We ran rev-vdW-DF2 on Sc3Co6Cd2In in C2/m (remark: doubtful: it includes the strain energy of another functional's geometry) and found that its energy of mixing ΔE_mix (reference states: ScCo2In and ScCo2Cd, both in space group P4/mmm) is 14.38 meV per atom.